Calculated properties

Calculations on Na2Pd2USe4 in C2/m, No. 12 with DFT-r2SCAN yield an average volume per atom of 23 Å³ per atom.

With DFT-r2SCAN, we obtain for SrNiZnGe2 in I-4m2, No. 119 a calculated band gap E_g of 0.0 eV.